compound	space group	case	theory	remark	result
Pt₇Pd₂	P-31m	-	optB88-vdW	doubtful: it includes the strain energy of another functional's geometry	formation energy from the elements -0.01 eV per atom
Ge₂Bi₂Se₅	-	freestanding sheet	DFT-HSE06	-	CBM effective mass 0.13 mₑ
NaBaAgHfS₄	P-42c	-	DFT-HSE06	-	formation energy from the elements -1.47 eV per atom
CdAlF₅	Immm	in the unit cell of CuAlF₅	DFT-HSE06	-	lowest photon energy hν with α ≥ 10 μm⁻¹ 9.433 eV; R at 589 nm 2.545 %; n at 589 nm 1.380; extinction coefficient at 589 nm 0.000; n at 193 nm 1.435; extinction coefficient at 193 nm 0.000
SrCuSF	P4/nmm	-	PBEsol+D3(BJ)	-	median of the optical transition energies 5.814 eV
ScCu₃P₂	P-3m1	-	r2SCAN-L	-	formation energy from the elements -0.51 eV per atom
WRuCu	I4mm	biaxially strained by +2% in the (110) plane	rMS-RPBEl	-	electronic DOS in a window of about ±0.2 eV centered on the Fermi energy 0.883 states/eV per atom; average Fermi velocity 2.159 10⁵ m/s
TiAg₂Al	P4/mmm	-	DFT-HSE06	without LO-TO splitting	highest-frequency Γ mode without LO–TO splitting 233 cm^-1